a-SiO2 with a surface OH coverage of 4.1 per nm², reaction O-H* + Ru(acac)3 → O-Ru(acac)2* + Hacac (Ru(acac)3 = tris(acetylacetonato)ruthenium) at a full inhibitor layer of (dimethylamino)trimethylsilane (bound by SiMe3(NMe2) + H* → SiC3H9* + C2H7N; 2.8 per nm²), less one molecule per cell,, 1.45 nm² cell, gas at 10 Pa by transition-state theory on HSE06-D3(BJ)//r2SCAN+rVV10 (remark: not checked against measurements; crowded by its periodic images; from a constrained structure, not a true saddle; one patch of a glass that a learned potential made; the slab has a lower form; the top may be a constrained point on the way into the layer; with estimated vibrations) → log10 of the net rate per site in s⁻¹ at 150 °C, for this reaction in the absence of competing ones -19.3, log10 of the net rate per site in s⁻¹ at 250 °C, for this reaction in the absence of competing ones -16.6, log10 of the net rate per site in s⁻¹ at 350 °C, for this reaction in the absence of competing ones -14.7